Simulation summary

Formula & Space group & Functional & Remark & Enthalpy of formation [eV atom⁻¹] & experimental value \\
\hline
Pb$_2$Sn$_2$TeSe$_3$ & No. 8 & rev-vdW-DF2 & - & -0.43 & - \\
LiSO$_3$F & No. 12 & rVV10 & - & -1.86 & - \\
AuGa & No. 62 & HSE06 & doubtful: it includes the strain energy of another functional's geometry & -0.23 & - \\
Ni$_3$Al & No. 59 & PET-OMat-S (machine-learned potential) & - & -0.40 & Ni3Al (Pm-3m): formation enthalpy -0.397 eV/atom (298 K, Knudsen effusion mass spectrometry) \\
TaPt$_4$ & No. 87 & OFR2 & doubtful: it includes the strain energy of another functional's geometry & -0.57 & - \\
Y5N & R-3m & WC & - & -0.67 & - \\
Ge$_2$SbTe$_4$ & No. 12 & r2SCAN & - & 0.00 & - \\
K$_4$Ba$_4$Hg$_4$BiSb$_3$ & No. 215 & HSE06 & - & -0.74 & - \\
Mg$_4$Au$_2$In & No. 166 & rev-vdW-DF2 & doubtful: it includes the strain energy of another functional's geometry & -0.40 & - \\
Ba$_2$ZnSb$_2$ & No. 36 & PET-OMat-S (machine-learned potential) & - & -0.82 & - \\
MoIr$_2$Co & No. 139 & SevenNet-0 (machine-learned potential) & - & -0.23 & - \\
Ba3LaSr4Zn2 & Amm2 & vdW-DF-cx & doubtful: it includes the strain energy of another functional's geometry & 0.06 & - \\
CdHgZnS$_3$ & No. 4 & r²SCAN+D3(BJ) & - & -0.71 & - \\
HgTe & P42/mnm & PBEsol & - & -0.10 & HgTe (F-43m): formation enthalpy -7.6 kcal/mol (298 K) \\
Ti$_3$NiAgAl & No. 139 & PBEsol & - & -0.20 & - \\
Hg8S6TeSe & Cm & r2SCAN & - & -0.21 & - \\
Zr2V3Ir & P63/mmc & PBEsol & - & -0.42 & - \\
Ir$_5$InAl$_4$ & No. 123 & HSE06 & doubtful: it includes the strain energy of another functional's geometry & -0.98 & - \\
Al$_8$C$_2$S$_5$O$_3$ & No. 1 & HSE06 & - & -1.38 & - \\
Nb$_5$Cr$_4$Al & No. 123 & HSE06 & doubtful: it includes the strain energy of another functional's geometry & 0.34 & - \\
Zr4Au4AlGa3 & P-43m & PBEsol & - & -0.59 & - \\
IrPt8 & I4/mmm & LDA & doubtful: it includes the strain energy of another functional's geometry & 0.05 & - \\
ScAg8Zn2 & C2/m & r²SCAN+SOC & doubtful: it includes the strain energy of another functional's geometry & -0.08 & - \\
hexagonal perovskite Ba$_5$Nb$_4$O$_{15}$ & - & N12 & doubtful: it includes the strain energy of another functional's geometry & -2.91 & - \\